First-principles data

trigonal lutetium yttrium oxide (LuYO3) (space group P3m1), biaxially strained by +1% in the (0001) plane; GW (G₀W₀@PBE) (remark: doubtful: the result may have an error that comes from the set-up or the analysis); theoretical minimum direct band gap: 4.521 eV